Computed values

With r²SCAN, we obtain for YNiSi (P6_3/mmc, hexagonal) an average energy of a set of vacancies of 2.27 eV.
Calculations on NbRhPd2 (I4/mmm, tetragonal) with r²SCAN yield an average energy of a set of vacancies of 1.95 eV.
Calculations on NbMnSi (Pnma, orthorhombic) with r²SCAN yield an average energy of a set of vacancies of 2.57 eV.
With r²SCAN, we obtain for NbMnCo2 (Imm2) an average energy of a set of vacancies of 1.62 eV.